One N2 molecule in amorphous SiO2 of ordinary density, built by bond switching (at one cell's bottleneck, in a ring of 7 Si and 7 O atoms, centred 2.38 Å from the nearest atom of the undisturbed glass, closest contact N to O 2.53 Å) was studied in PBE0-D3(BJ) on r²SCAN+rVV10 geometries (remark: the same calculation in r2SCAN+rVV10 missed its lab check on average over such films; the glass is a bond-switching model), where its permeation activation energy EP (maximum along the most favorable pathway through the glass, measured from the free gas) equals 0.82 eV and its diffusion barrier (highest point on the lowest-barrier path through the glass, relative to the lowest-energy site) equals 1.04 eV. Within rev-vdW-DF2 on r²SCAN+rVV10 geometries, one H2 molecule in amorphous carbon-doped silicon oxide (SiCOH) with a methyl/Si molar ratio of two thirds (represented by Si27C18O45H54) (remark: not checked against measurements; the glass is a bond-switching model; in some cells the top is approximate, as no saddle converged) is found to have a median of ETS − E_gas for permeation over 5 cells (TS: highest point of the easiest path through the glass, gas: free-gas reference state) of 0.08 eV and a median diffusion activation energy ED (5 cells, maximum along the most favourable pathway through the glass, measured from the most stable site) of 0.20 eV.